First-principles data

## hexagonal CoTe in P6_3/mmc, on the lattice of CrTe
DFT-LDA results
density of states within about 0.2 eV of the Fermi energy: 1.356 states/eV per atom
average electron speed at the Fermi level: 2.489 10⁵ m/s
spin polarization around the Fermi energy: -48.13 %
largest atomic spin magnetic moment: 1.079 μB

## hexagonal SiO2 in P6_322, +0.8% uniaxial strain along [0001]
SCAN+rVV10 results
calculated band-gap energy: 6.01 eV
measured: unstrained SiO2 (phase not stated): band gap 9.0 eV (300 K)

## chalcopyrite AgFeSe2 in I-42d
MACE-MPA-0 (machine-learned potential) results
lowest zone-center optical phonon frequency (negative if imaginary): 20.63 cm-1

## GaNbO4 in F-43m
r2SCAN meta-GGA results
lowest zone-center optical phonon frequency (negative if imaginary): 12.58 cm-1
direction-averaged optical dielectric constant: 2.351
direction-averaged n(0): 1.533
signed birefringence (nε − nω): 0.000

## NaBC in P63/mmc
r2SCAN meta-GGA results
cell volume per atom: 9.5 Å3/atom

## tetragonal KIn3As2Te2 in P-4m2
TASK results
average electron effective mass: 0.18 m_e

## trigonal SrSnWO6 in P312
HSE06 hybrid DFT results
calculated lowest direct band-gap energy E_dir: 4.246 eV
Voigt–Reuss–Hill shear modulus: 42.87 GPa
VRH-averaged elastic modulus E: 112.0 GPa
c11: 224.0 GPa
c12: 115.9 GPa
c13: 49.87 GPa

## cubic ScPtP in F-43m
MACE-MPA-0 (machine-learned potential) results
formation energy per atom: -1.03 eV/atom

## monoclinic Zn3SeS2 in Cc
DFT (PBEsol) results
S–neighbour distance averaged over the 4 closest atoms: 2.326 Å

## In3GaP3As in Pm, at 2 GPa
HSE06 hybrid DFT results
calculated lowest direct band-gap energy E_dir: 1.360 eV

## Ba4Si2SeS7 in P1
DFT (PBEsol) results
S-wave velocity of the polycrystalline material: 2.069 km/s
θD from elastic constants: 230.3 K

## tetragonal Cs2CaH2F2 in I4/mmm
HSE06 hybrid DFT results
θD from elastic constants: 228.0 K

## Hf5ZrGa2N2 in Amm2
vdW-DF3-opt1 results
cell volume per atom: 16.2 Å3/atom

## Mg4IrCu in I422
PET-OMat-S (machine-learned potential) results
lowest zone-center optical phonon frequency (negative if imaginary): 105.0 cm-1

## tetragonal InGaB2N4 in I-42m
PET-OMAD-S (machine-learned potential) results
lowest zone-center optical phonon frequency (negative if imaginary): 206.3 cm-1
κl,avg (300 K): 33.48 W/m-K
κph(300 K) perpendicular to the c axis: 34.04 W/m-K
c-axis lattice thermal conductivity at 300 K: 32.38 W/m-K
κl,avg (300 K, no isotope scattering): 34.12 W/m-K

## orthorhombic CoBiS in Pmn2_1
r2SCAN meta-GGA results
cell volume per atom: 18.2 Å3/atom

## hexagonal TaNb5N6 in P-6
OFR2 results
formation energy per atom: -1.41 eV/atom

## tetragonal Ag2ZnGeTe4 in I-42m
PET-OMat-S (machine-learned potential) results
bulk modulus B: 39 GPa

## monoclinic NaSr2LaS4 in P2/m
DFT (PBEsol) results
mh* (harmonic average over directions): 0.819 m_e
Voigt–Reuss–Hill shear modulus: 31.34 GPa
VRH-averaged elastic modulus E: 78.37 GPa
νH: 0.250
aggregate compressional wave velocity VP: 4.989 km/s

## hexagonal V4ZnCuC2 in P-6m2
WC results
formation energy per atom: -0.32 eV/atom

## tetragonal Pb2HfO4 in P4_2/mbc
HSE06 hybrid DFT results
calculated lowest direct band-gap energy E_dir: 3.384 eV

## Cs2ZnF5 in P4/mmm, +1% biaxial strain in the (001) plane
MACE-MPA-0 (machine-learned potential) results
remark: without LO-TO splitting
top zone-centre optical mode: 439 cm-1

## tetragonal SiGeS4 in I4_1/a
DFT-LDA results
calculated band-gap energy: 0.95 eV

## monoclinic Y2ScAlO6 in C2/m
DFT-LDA results
average electron effective mass: 0.94 m_e